* K2PtS2 in Cmc21, at 2 GPa: PBEsol calculated E_gap 1.3 eV
* Ag3GaIn2O6 in C2/m: r²SCAN average electron effective mass 0.32 m0
* LiAlI4 (lithium tetraiodoaluminate) in I-4: r²SCAN+D3(BJ)-ATM (remark: doubtful: it relaxed to a cell whose proportions differ from the given one's by over 8%) volume per atom 39 A^3/atom
* CdScAu2Si2 in P-6m2: PBEsol N(E) within ~0.2 eV of EF 0.314 states/eV per atom, isotropic shear modulus μ (Hill approximation) 52.24 GPa, Hill-averaged Young's modulus 136.4 GPa, elastic stiffness constant C11 214.7 GPa, elastic stiffness constant C12 104.2 GPa, elastic stiffness constant C13 75.25 GPa
* Ca2Pt3Ag in R-3m: PBEsol volume per atom 19 A^3/atom
* Cu2CdSiS4 in Pmn21, -0.75% uniaxial strain along [010]: PBEsol total energy per atom referenced to zero strain 0.271 meV atom⁻¹, stress along the uniaxial loading direction (positive for tension) -0.620 GPa
* B5N4P in I-4: PBEsol (remark: without LO-TO splitting) highest phonon wavenumber at q = 0 (without LO–TO splitting) 1052 cm⁻¹
* CrNZr2 in R-3m: HSE03 volume per atom 17 A^3/atom
* CoIr3Sb4Te4 in R3: r²SCAN lowest zone-center optical phonon frequency (negative if imaginary) 92.73 cm⁻¹
* ordered Na1.5Li0.5Se in P-4m2: HSE06 cell length a 4.685 Å, unit-cell parameter c 6.627 Å, density 2.670 g cm⁻³, nearest-neighbor distance averaged over all atoms 2.853 Å
* Al3As3Bi2In2 in R3m: optB88-vdW calculated E_gap 0.0 eV
* AgV in P4/nmm, in the TiAg lattice: HISS magnetization M 0.7 μB per atom